Crystal, Case, Method, Remark, Result
"wz-Al0.75Sc0.25N:Ca,Zr with 8.33% Ca and 8.33% Zr as percentages of all cation sites", "fully relaxed, one Al28Sc12Zr4Ca4N48 SQS, uniform switching through the layered hexagonal (P6_3/mmc) structure", r2SCAN, not checked against measurements, "switching barrier 91.5 meV per formula unit; energy of the reversed state relative to the start, with the dopants left in place 8.6 meV per formula unit; spontaneous polarization (half the charge switched along c) 102.3 μC/cm²"
"AlN (wurtzite), Si content 6.25% of cation sites, compensating cation vacancies 2.08% of cation sites", "(0001) thin film, -3% epitaxial strain, one Al44Si3N48 SQS supercell, lowest unconstrained path found for ferroelectric switching of 48 f.u.", PBEsol, not checked against measurements, switching barrier 80.0 meV per formula unit
polar Pca2₁ ZrO2 containing Er on 6.25% of cation sites together with compensating O-site vacancies on 1.56% of O sites, "0% biaxially strained (001) film, disorder represented by a single Zr30Er2O63 SQS, concerted polarization flip via Pbcm as the oxygens pass between cations from one side of their plane to the other", r2SCAN+rVV10, not checked against measurements, "switching barrier 136.1 meV per formula unit; energy of the reversed state relative to the start, with the dopants left in place 2.3 meV per formula unit; spontaneous polarization (half the charge switched along c) 66.5 μC/cm²"
polar orthorhombic (Pca21) HfO2 with La on 12.5% of the cation sites and compensating vacancies on 3.12% of the O sites, "(001) film at -2% biaxial strain, one quasi-random Hf28La4O62 cell, lowest unconstrained path found for polarization reversal in 32 formula units", r2SCAN, not checked against measurements; the polar phase is strongly distorted, switching barrier 76.5 meV per formula unit
"ZnS (wurtzite, P6_3mc)", "stress-free, lowest unconstrained path found for polarization reversal in 48 formula units", PBEsol, not checked against measurements, switching barrier 80.9 meV per formula unit
polar Pca2₁ Hf0.5Zr0.5O2 containing Ba on 3.12% of cation sites together with compensating O-site vacancies on 1.56% of O sites, "+2% biaxially strained (111) film, disorder represented by a single Zr16Hf15BaO63 SQS, concerted polarization flip via Pbcm as the oxygens pass between cations from one side of their plane to the other", LDA, not checked against measurements, "switching barrier 155.5 meV per formula unit; energy of the reversed state relative to the start, with the dopants left in place 3.0 meV per formula unit; spontaneous polarization (half the charge switched along c) 67.1 μC/cm²"
wurtzite AlN with Ca on 16.7% of the cation sites and Zr on 16.7% of the cation sites, "(0001) film at 0% biaxial strain, one quasi-random Al32Ca8Zr8N48 cell, uniform polarization reversal through the layered hexagonal structure", PBEsol, not checked against measurements, "switching barrier 265.9 meV per formula unit; energy of the reversed state relative to the start, with the dopants left in place -15.4 meV per formula unit; spontaneous polarization (half the charge switched along c) 109.9 μC/cm²"
polar orthorhombic (Pca21) HfO2 with Sc on 6.25% of the cation sites and H on 3.12% of the anion sites, "stress-free, one quasi-random Hf30Sc2O62H2 cell, uniform polarization reversal through the tetragonal structure", r2SCAN+rVV10, not checked against measurements, "switching barrier 79.2 meV per formula unit; energy of the reversed state relative to the start, with the dopants left in place 5.8 meV per formula unit; spontaneous polarization (half the charge switched along c) 51.4 μC/cm²"
polar orthorhombic (Pca21) HfO2 with Sc on 6.25% of the cation sites and W on 3.12% of the cation sites, "stress-free, one quasi-random Hf29Sc2WO64 cell, lowest unconstrained path found for polarization reversal in 32 formula units", PBEsol, not checked against measurements, switching barrier 57.1 meV per formula unit
"cerium-doped ZrO2 in the polar Pca2_1 phase, Ce on 12.5% of cation sites", "0% biaxially strained (111) film, disorder represented by a single Zr28Ce4O64 SQS, concerted polarization flip via Pbcm as the oxygens pass between cations from one side of their plane to the other", LDA, not checked against measurements, "switching barrier 139.2 meV per formula unit; energy of the reversed state relative to the start, with the dopants left in place -0.2 meV per formula unit; spontaneous polarization (half the charge switched along c) 71.7 μC/cm²"
polar orthorhombic (Pca21) ZrO2 with uncompensated vacancies on 3.12% of the O sites, "(001) film at +2% biaxial strain, Zr32O62 cell, uniform polarization reversal with oxygen crossing the cation planes, through Pbcm", PBEsol, not checked against measurements, "switching barrier 108.1 meV per formula unit; energy of the reversed state relative to the start, with the dopants left in place 2.3 meV per formula unit; spontaneous polarization (half the charge switched along c) 66.0 μC/cm²"
"wz-AlN:Ca,Zr with 8.33% Ca and 8.33% Zr as percentages of all cation sites", "(0001) thin film, 0% epitaxial strain, one Al40Ca4Zr4N48 SQS supercell, lowest unconstrained path found for ferroelectric switching of 48 f.u.", r2SCAN+rVV10, not checked against measurements, switching barrier 76.4 meV per formula unit
"wz-AlN:Zn,Ti with 8.33% Zn and 8.33% Ti as percentages of all cation sites", "(0001) film with εxx = εyy = +1% in the film plane, one Al40Zn4Ti4N48 SQS supercell, all dipoles reversed together via the layered hexagonal structure", LDA, not checked against measurements, "switching barrier 253.7 meV per formula unit; energy of the reversed state relative to the start, with the dopants left in place 2.6 meV per formula unit; spontaneous polarization (half the charge switched along c) 125.9 μC/cm²"
polar Pca2₁ Hf0.25Zr0.75O2 containing Ca on 3.12% of cation sites together with compensating O-site vacancies on 1.56% of O sites, "unstressed, one Zr24Hf7CaO63 SQS, uniform polarization inversion, polar → tetragonal → reversed polar", PBEsol, not checked against measurements, "switching barrier 36.9 meV per formula unit; energy of the reversed state relative to the start, with the dopants left in place 14.5 meV per formula unit; spontaneous polarization (half the charge switched along c) 49.4 μC/cm²"
wurtzite ZnO with Ca on 16.7% of the cation sites, "stress-free, one quasi-random Zn40Ca8O48 cell, lowest unconstrained path found for polarization reversal in 48 formula units", HSE06 on r2SCAN+rVV10 geometries, not checked against measurements, switching barrier 43.7 meV per formula unit
polar Pca2₁ Hf0.25Zr0.75O2 containing Ga on 6.25% of cation sites together with compensating O-site vacancies on 1.56% of O sites, "zero stress, single Zr23Hf7Ga2O63 SQS, lowest-energy unconstrained switching path found, 32 f.u. reversed", r2SCAN+rVV10, not checked against measurements, switching barrier 27.3 meV per formula unit
"wz-AlN:Zn,Ge with 8.33% Zn and 8.33% Ge as percentages of all cation sites", "fully relaxed, one Al40Zn4Ge4N48 SQS, uniform switching through the layered hexagonal (P6_3/mmc) structure", r2SCAN+rVV10, not checked against measurements, "switching barrier 269.4 meV per formula unit; energy of the reversed state relative to the start, with the dopants left in place 1.9 meV per formula unit; spontaneous polarization (half the charge switched along c) 135.5 μC/cm²"
wurtzite AlN with Mg on 8.33% of the cation sites and Si on 8.33% of the cation sites, "(0001) film at -2% biaxial strain, one quasi-random Al40Mg4Si4N48 cell, lowest unconstrained path found for polarization reversal in 48 formula units", HSE06 on r2SCAN+rVV10 geometries, not checked against measurements, switching barrier 86.5 meV per formula unit
polar orthorhombic (space group No. 29) HfO2 co-substituted with Y (12.5% of cation sites) and Ti (6.25% of cation sites) plus compensating O-site vacancies (3.12% of O sites), "zero stress, single Hf26Y4Ti2O62 SQS, lowest-energy unconstrained switching path found, 32 f.u. reversed", PBEsol, not checked against measurements; the polar phase is strongly distorted, switching barrier 49.6 meV per formula unit
"wz-GaN:Mg,Zr with 16.7% Mg and 16.7% Zr as percentages of all cation sites", "(0001) thin film, +2% epitaxial strain, one Ga32Mg8Zr8N48 SQS supercell, lowest unconstrained path found for ferroelectric switching of 48 f.u.", LDA, not checked against measurements, switching barrier 76.0 meV per formula unit
cation-codoped polar orthorhombic ZrO2 containing Ba (3.12% of cation sites) and Ta (6.25% of cation sites), "zero stress, single Zr29Ta2BaO64 SQS, lowest-energy unconstrained switching path found, 32 f.u. reversed", r2SCAN+rVV10, not checked against measurements, switching barrier 32.6 meV per formula unit
polar Pca2₁ HfO2 containing La on 6.25% of cation sites together with compensating O-site vacancies on 1.56% of O sites, "(001) epitaxial film, biaxial strain of +1%, alloy modelled by one Hf30La2O63 SQS, spatially uniform switching via a tetragonal structure", PBEsol, "not checked against measurements; the tetragonal structure is no minimum here, so the path may pass by others", "switching barrier 75.2 meV per formula unit; energy of the reversed state relative to the start, with the dopants left in place 38.1 meV per formula unit; spontaneous polarization (half the charge switched along c) 44.7 μC/cm²"
wurtzite Al0.67Sc0.33N with 16.7% Y on the cation sublattice, "(0001) film with εxx = εyy = +2% in the film plane, one Al24Sc16Y8N48 SQS supercell, all dipoles reversed together via the layered hexagonal structure", LDA, not checked against measurements, "switching barrier 55.3 meV per formula unit; energy of the reversed state relative to the start, with the dopants left in place 1.5 meV per formula unit"
wurtzite AlN with Y on 33.3% of the cation sites, "(0001) film at +2% biaxial strain, one quasi-random Al32Y16N48 cell, lowest unconstrained path found for polarization reversal in 48 formula units", r2SCAN+rVV10, not checked against measurements, switching barrier 34.5 meV per formula unit
polar orthorhombic (Pca21) Hf0.5Zr0.5O2 with Ba on 6.25% of the cation sites and compensating vacancies on 3.12% of the O sites, "(111) film at -2% biaxial strain, one quasi-random Hf15Zr15Ba2O62 cell, lowest unconstrained path found for polarization reversal in 32 formula units", PBEsol, not checked against measurements; the path passes a structure below both polar states, switching barrier 14.5 meV per formula unit
polar orthorhombic (space group No. 29) HfO2 co-substituted with Y (6.25% of cation sites) and Gd (6.25% of cation sites) plus compensating O-site vacancies (3.12% of O sites), "zero stress, single Hf28Y2Gd2O62 SQS, lowest-energy unconstrained switching path found, 32 f.u. reversed", PBEsol, not checked against measurements, switching barrier 34.5 meV per formula unit
polar o-HfO2 co-doped with cation-site Al (6.25%) and anion-site H (3.12%), "zero stress, single Hf30Al2O62H2 SQS, homogeneous polarization switching via Pbcm, O ions crossing the cation planes", LDA, not checked against measurements, "switching barrier 157.6 meV per formula unit; energy of the reversed state relative to the start, with the dopants left in place 38.7 meV per formula unit; spontaneous polarization (half the charge switched along c) 72.2 μC/cm²"
polar Pca2₁ HfO2 containing Be on 3.12% of cation sites together with compensating O-site vacancies on 1.56% of O sites, "+2% biaxially strained (111) film, disorder represented by a single Hf31BeO63 SQS, concerted polarization flip via Pbcm as the oxygens pass between cations from one side of their plane to the other", r2SCAN+rVV10, not checked against measurements, "switching barrier 198.4 meV per formula unit; energy of the reversed state relative to the start, with the dopants left in place 20.9 meV per formula unit; spontaneous polarization (half the charge switched along c) 75.7 μC/cm²; spontaneous polarization (normal to the film) 43.3 μC/cm²"
polar Pca2₁ Hf0.25Zr0.75O2 containing Mg on 3.12% of cation sites together with compensating O-site vacancies on 1.56% of O sites, "zero stress, single Zr24Hf7MgO63 SQS, lowest-energy unconstrained switching path found, 32 f.u. reversed", r2SCAN+rVV10, not checked against measurements; its saddle is one of uniform reversal, switching barrier 34.4 meV per formula unit
polar orthorhombic (Pca21) HfO2 with Al on 6.25% of the cation sites and Nb on 6.25% of the cation sites, "(001) film at -2% biaxial strain, one quasi-random Hf28Al2Nb2O64 cell, uniform polarization reversal with the polar and spacer layers swapping roles", r2SCAN+rVV10, not checked against measurements, "switching barrier 87.8 meV per formula unit; energy of the reversed state relative to the start, with the dopants left in place 9.3 meV per formula unit; spontaneous polarization (half the charge switched along c) 57.4 μC/cm²"
polar orthorhombic (Pca21) Hf0.5Zr0.5O2 with Zn on 3.12% of the cation sites and compensating vacancies on 1.56% of the O sites, "(001) film at +2% biaxial strain, one quasi-random Zr16Hf15ZnO63 cell, uniform polarization reversal with the polar and spacer layers swapping roles", r2SCAN+rVV10, not checked against measurements; the path passes a structure below both polar states, switching barrier 17.6 meV per formula unit
wurtzite AlN with Be on 8.33% of the cation sites and Si on 8.33% of the cation sites, "stress-free, one quasi-random Al40Be4Si4N48 cell, lowest unconstrained path found for polarization reversal in 48 formula units", r2SCAN+rVV10, not checked against measurements, switching barrier 77.8 meV per formula unit